Task: estimate the PET-OMAD-S (machine-learned potential) result for NbSiC₂ [P6₃mc, No. 186].
Answer: G_Hill 75.96 GPa, Young's modulus (Voigt–Reuss–Hill average) 201.3 GPa, second-order elastic constant C11 324.0 GPa, second-order elastic constant C12 99.31 GPa, second-order elastic constant C13 138.3 GPa and second-order elastic constant C33 331.5 GPa

Task: estimate the SevenNet-l3i5 (machine-learned potential) result for Pt₂NiPdGe₄ [P2₁, No. 4] ((2+2) SL).
Answer: G_Hill 27.71 GPa and Young's modulus (Voigt–Reuss–Hill average) 77.53 GPa

Q: What does MACE-MPA-0 (machine-learned potential) give for K₂La₂BiSb [Pmm2, No. 25] ((2+2) SL)?
A: The G_Hill is 14.47 GPa and the Young's modulus (Voigt–Reuss–Hill average) is 37.51 GPa.

Q: What does MACE-MPA-0 (machine-learned potential) give for Mn₃Cu₃Sn₂ [P-6m2, No. 187] ((1+1) SL)?
A: The G_Hill is 37.00 GPa, the Young's modulus (Voigt–Reuss–Hill average) is 94.96 GPa and the highest Gamma-point phonon wavenumber of the calculated cell is 178.2 cm-1.

Task: estimate the EAM (force field) result for FeCoPt₄Ni₂ [Pmmm, No. 47] ((1+1) SL).
Answer: G_Hill 57.97 GPa, Young's modulus (Voigt–Reuss–Hill average) 159.7 GPa, νH 0.378, vL (polycrystal) 4.228 km/s, vt (polycrystal) 1.874 km/s and θD^el 269.6 K

Task: estimate the PET-OMAD-S (machine-learned potential) result for In₃PSb₂ [P3m1, No. 156].
Answer: G_Hill 20.67 GPa, Young's modulus (Voigt–Reuss–Hill average) 54.00 GPa, second-order elastic constant C11 77.51 GPa, second-order elastic constant C12 31.75 GPa, second-order elastic constant C13 28.13 GPa and second-order elastic constant C33 87.07 GPa

Q: What does PET-OMat-S (machine-learned potential) give for Mg₂Cu₂SnSb [Pmn2₁, No. 31] ((2+2) SL)?
A: The G_Hill is 33.46 GPa, the Young's modulus (Voigt–Reuss–Hill average) is 86.29 GPa, the νH is 0.289, the vL (polycrystal) is 4.441 km/s, the vt (polycrystal) is 2.417 km/s and the θD^el is 295.2 K.

Task: estimate the SevenNet-0+D3(BJ) (machine-learned potential) result for KLaHf2O6 [Pmm2].
Answer: G_Hill 81.78 GPa, Young's modulus (Voigt–Reuss–Hill average) 208.1 GPa, highest Gamma-point phonon wavenumber of the calculated cell 766.8 cm-1, νH 0.272, vL (polycrystal) 5.877 km/s and vt (polycrystal) 3.289 km/s